Calculated properties

Task: estimate the rev-vdW-DF2 result for AlHF(ads) → AlH(ads) + F(ads) on IrAl(110) with mixed Al/Ir termination (remark: this method puts whole depositions too far uphill; a bond is so stretched that an adsorbate may be little more than its pieces).
Answer: reaction energy (each species adsorbed separately) 1.57 eV

Q: What does RPBE//rev-vdW-DF2 give for cyclo[C(CC)CCH(O)CHCHCH]* → cyclo[C(CC)CCH(O)CCHCH]* + H* on Mo(111) (remark: not checked against measurements)?
A: The reaction energy (each species adsorbed separately) is 0.58 eV.

Q: What does optB88-vdW//rev-vdW-DF2 give for AlI3(ads) → AlI2(ads) + I(ads) on CoAl(110) with mixed Al/Co termination (remark: this method puts whole depositions too far uphill; an adsorbate has partly split; a bond is so stretched that an adsorbate may be little more than its pieces)?
A: The reaction energy (each species adsorbed separately) is -0.50 eV.

Q: What does HSE06-D3(BJ)//r²SCAN+rVV10 give for the reaction O-H* + Hf(MeCp)2Me(OMe) → O-Hf(MeCp)2(OMe)* + CH4 (Hf(MeCp)2Me(OMe) = methoxo(methyl)bis(methylcyclopentadienyl)hafnium) at a full inhibitor layer of butanethiol (bound by BuSH + OH* → C4H9S* + H2O; 3.3 per nm²) on amorphous HfO2 surface with an OH density of 6.7 nm⁻² (1.19 nm² surface unit cell) (remark: not checked against measurements; a surface atom is drawn up, over an unknown barrier; one patch of a glass that a learned potential made; the separated products may be too high)?
A: The reaction energy (from the separated reactants to the separated products) is -0.51 eV.

Task: estimate the optB88-vdW//rev-vdW-DF2 result for SiH3Cl_ads → SiH2Cl_ads + H_ads on silicon-terminated tetragonal WSi2(112) (remark: not checked against measurements).
Answer: reaction energy (each species adsorbed separately) -1.16 eV

Task: estimate the RPBE//rev-vdW-DF2 result for the surface reaction SiCl2N(CH3)2* → SiClN(CH3)2* + Cl* on the Si-terminated IrSi(011) surface (axes b < a < c) (remark: not checked against measurements).
Answer: reaction energy (each species adsorbed separately) -0.63 eV

Task: estimate the optB88-vdW//rev-vdW-DF2 result for the reaction SiH2I2* → SiH2I* + I* on Si-terminated ZrSi2(021) (axes c < a < b) (remark: not checked against measurements).
Answer: reaction energy (each species adsorbed separately) -1.73 eV

Task: estimate the rev-vdW-DF2 result for the dissociation of BHN(C(CH3)(NCH3))(CH3)* into Me-amd* and BH* on Ru(10-15) (Me-amd: N,N'-dimethylacetamidinate) (remark: not checked against measurements; a bond is so stretched that an adsorbate may be little more than its pieces).
Answer: reaction energy (each species adsorbed separately) -0.18 eV

Q: What does r²SCAN+rVV10//rev-vdW-DF2 give for the reaction Sc(MeCp)3* → Sc(MeCp)2* + (MeCp)* on Al/Sc-terminated Al3Sc(111) (remark: this method puts whole depositions too far uphill)?
A: The reaction energy (each species adsorbed separately) is -0.76 eV.

Q: What does ωB97M-V//r²SCAN+rVV10 give for the reaction HexSH → C6H13S* + H* (by S-H scission, opening one of the surface's Si-O bonds; HexSH = hexanethiol) on amorphous SiO2 surface with an OH density of 4.1 nm⁻² (1.45 nm² surface unit cell) (remark: not checked against measurements; one patch of a glass that a learned potential made; the slab has a lower form)?
A: The reaction energy (from the separated reactants to the adsorbed products) is -0.23 eV.

Task: estimate the rev-vdW-DF2 on r²SCAN+rVV10 geometries result for the reaction Si-C + NH3 → Si-NH2 + H-C of one molecule with one Si-C bond in amorphous SiOCN with 11 at.% H (Si40O40N18C10H14 model) (typical-bond average, N = 3) (remark: the same calculation in r2SCAN+rVV10 missed its lab check on reaction energies; the glass is a bond-switching model).
Answer: reaction energy (from the free gas and the empty glass, negative if favourable) 0.66 eV

Q: What does RPBE//r²SCAN+rVV10 give for the reaction SiH4(g) → SiH3* + H* (dissociative adsorption; SiH3 goes to the Al adatom and H to the Al rest atom) at an adatom and the nearest rest atom (bare Al and bare Al) on clean (0001) surface of AlN with aluminum adatoms in a 2×2 pattern (1.00 nm² surface cell) (remark: not checked against measurements; other bonds change too; the product isn't quite the equation's)?
A: The reaction energy (from the separated reactants to the product) is -0.89 eV.